First-principles data

Crystal	Space group	Functional	Result
MgPd5Ga2	I4/mmm	r2SCAN	interband ε2 (0.5 eV) 70; interband ε2 (0.75 eV) 66; interband ε2 (1 eV) 60; interband ε2 (1.25 eV) 50; interband ε2 (1.5 eV) 42; interband ε2 (2 eV) 23
ScHo2Tl3Se6	C2/m, #12	r2SCAN+rVV10	nearest neighbours (Sc–Se) 2.74 Å; nearest neighbours (Ho–Se) 2.83 Å; nearest neighbours (Tl–Se) 3.25 Å
PaBr3	P-1, #2	r2SCAN+rVV10	sizes of spin moments (with spin-orbit coupling, Pa) 1.35 μB; net spin moment (with spin-orbit coupling) 1.94 μB per formula unit
SnFe5U	Pnma, #62	r2SCAN	electrons per atom (filled shells, Sn 5s) 1.3; band centre from the Fermi level (filled shells, Sn 5s) -8.17 eV; electrons per atom (filled shells, Sn 5p) 3.0; band centre from the Fermi level (filled shells, Sn 5p) -3.40 eV